Calculated properties

Compound, Symmetry, Functional, Remark, Result
Cu2ZnTiTe4 (copper zinc titanium telluride), I-42m, HSE06+D3, without LO-TO splitting, ω_max(Γ) 293 cm⁻¹
Na5Ca2N (sodium calcium nitride), P-3m1, r2SCAN+rVV10, -, formation energy -0.3 eV/atom